{"compound": "Ta10NiIr", "space_group": "P-1, triclinic", "method": "PET-OMat-S (machine-learned potential)", "remark": "doubtful: the cell and its end members may not have kept one structure", "energy of mixing ΔE_mix (reference states: Ta5Ir and Ta5Ni, both in space group C2/m) [meV atom⁻¹]": -0.502}